Calculated properties

aluminium nitride, S_N–Zr_Al complex, charge -1, spin 1/2, about C1 symmetry, nucleus: Al with 4 N at 1.83 to 1.91 Å, 3.12 Å from the atom with the most spin by r²SCAN on HSE06 geometries (remark: the ground state is unsure; the isotropic part lacks core polarization) -> isotropic component of the aluminum-27 hyperfine interaction 10.4 MHz, ²⁷Al dipolar hyperfine coupling b (A_∥ = a_iso + 2b) 1.05 MHz
α-aluminum(III) oxide, Y_Al–V_O complex, charge +1, spin 1/2, about C1 symmetry, nucleus: Al with 5 O at 1.82 to 1.95 Å, with the most spin by r²SCAN on HSE06 geometries (remark: the isotropic part lacks core polarization) -> isotropic component of the aluminum-27 hyperfine interaction 184 MHz, ²⁷Al dipolar hyperfine coupling b (A_∥ = a_iso + 2b) 16.2 MHz